Task: estimate the r2SCAN result for hexagonal NbNi₂ in No. 191 (pressurized to 12 GPa) (remark: doubtful).
Answer: min. optical phonon freq. at Γ (imag. as negative) -47.65 cm⁻¹

Q: What does OFR2 give for cubic ReMn₂Ga in No. 225?
A: The ΔHf is -0.03 eV/atom.

Q: What does PBEsol give for cubic Cs₂AuBr in No. 225?
A: The low-frequency dielectric constant is 8.5.

Q: What does MACE-MPA-0 (machine-learned potential) give for orthorhombic Cu₂SnSTe₂ in No. 36?
A: The θD from the mean sound velocity is 172.4 K.

Task: estimate the PBEsol result for trigonal TaTiSiC₃ in No. 156.
Answer: B0 196 GPa

Q: What does HSE06 give for orthorhombic MnFeCo₆B₄ in No. 38?
A: The volume is 9.1 Å³ per atom.

Q: What does PBEsol give for LiCdSeI in R3m?
A: The electron band mass is 0.14 m_0.

Q: What does PBEsol give for CaAlSbO in P63mc?
A: The harmonic mean of the directional hole effective masses is 0.290 m_0, the Hill shear modulus is 33.00 GPa, the aggregate Young's modulus Y (VRH) is 82.90 GPa, the elastic stiffness coefficient c11 is 111.9 GPa and the elastic stiffness coefficient c12 is 42.13 GPa.

Task: estimate the r2SCAN+rVV10 result for TlPbFCl2 in P21/m.
Answer: calculated band gap Eg 3.57 eV

Q: What does AM05 give for orthorhombic Zn₃Al in No. 65?
A: The ΔHf is -0.02 eV/atom.

Q: What does HSE06 give for monoclinic Li₂ZnSnSeTe₃ in No. 8?
A: The calculated lowest direct band-gap energy E_dir is 1.374 eV.

Q: What does PET-OMat-S (machine-learned potential) give for ZnO in R3m (+4.5% uniaxial strain along [0001])?
A: The elastic strain energy is 12.13 meV/atom and the uniaxial stress σ (positive in tension) is 7.313 GPa.

Q: What does SCAN give for tetragonal TaNb₇ in No. 123 (in the TaW₇ lattice)?
A: The calculated band gap Eg is 0.00 eV.

Q: What does PET-OMat-S (machine-learned potential) give for wurtzite CdS in P63mc (+1.5% uniaxial strain along [1-100])?
A: The elastic strain energy is 0.914 meV/atom and the uniaxial stress σ (positive in tension) is 0.748 GPa.

Task: estimate the r2SCAN result for triclinic Mg₅CdS₂Se₂Te₂ in No. 1.
Answer: volume 27.6 Å³ per atom

Q: What does AM05 give for LiSrAs in P63/mmc?
A: The harmonic mean of the directional hole effective masses is 0.267 m_0.

Task: estimate the PET-MAD-S 1.6 (machine-learned potential) result for cubic Cs₂KWF₆ in No. 225.
Answer: volume 19.2 Å³ per atom

Task: estimate the LDA result for GaAlTe3 in Cmc21 (remark: doubtful).
Answer: electron band mass 0.22 m_0

Task: estimate the PBEsol result for tetragonal LaZnGe₃ in No. 119.
Answer: crystal density 6.816 g/cc, mean NN distance 2.739 angstrom, unit-cell edge length a 4.329 angstrom, lattice constant c 10.97 angstrom and average first-shell bond length around the Ge site 2.604 angstrom

Task: estimate the HSE06 result for rhombohedral PbSnTe₂ in No. 166.
Answer: ΔHf -0.37 eV/atom

Task: estimate the rVV10 result for monoclinic I₂Br in No. 5 (+1% axial strain in the [010] direction).
Answer: volume 39.4 Å³ per atom

Q: What does PBEsol give for orthorhombic MgNb₂O₆ in No. 38?
A: The θD from the mean sound velocity is 295.6 K.

Q: What does HSE06 give for CaMgSbH in P4/nmm?
A: The calculated lowest direct band-gap energy E_dir is 1.630 eV.

Task: estimate the HSE06 result for Mg3N2 in P-3m1.
Answer: min. optical phonon freq. at Γ (imag. as negative) 211.4 cm⁻¹

Task: estimate the r2SCAN result for tetragonal Nb₃Zn₂ in No. 139 (in the Nb₃Au₂ lattice).
Answer: mean NN distance 2.809 angstrom and ⟨dNN⟩ (Zn site, 14-fold coordination) 3.046 angstrom

Q: What does r2SCAN give for tetragonal AlBP₂ in No. 115?
A: The volume is 15.8 Å³ per atom.

Task: estimate the HSE06 result for rhombohedral MgCdSeTe in No. 160 (pressurized to 4 GPa).
Answer: calculated band gap Eg 1.96 eV

Task: estimate the r2SCANh result for GaAl3Sb3As in Pmm2.
Answer: calculated band gap Eg 1.33 eV

Task: estimate the PET-OMAD-S (machine-learned potential) result for GaBP2 in P-4m2.
Answer: B0 115 GPa

In experiments on Au (fcc, Fm-3m), the bulk modulus is 173.2 GPa (293 K).
Task: estimate the r2SCAN result for hcp Au in P63/mmc.
Answer: B0 153 GPa

Q: What does PBEsol give for tetragonal Sc₂Rh₄ZnGa in No. 123?
A: The ρ(300 K) is 10.2 micro-ohm cm.

Q: What does PBEsol give for CsNaCdSnS4 in I-4?
A: The elastic stiffness coefficient c13 is 19.17 GPa, the elastic stiffness coefficient c33 is 26.10 GPa, the elastic stiffness coefficient c44 is 10.28 GPa, the polycrystalline Poisson's ratio ν (Hill average) is 0.316, the longitudinal wave velocity of the polycrystalline aggregate is 3.363 km/s and the transverse sound velocity vt of the polycrystalline aggregate is 1.745 km/s.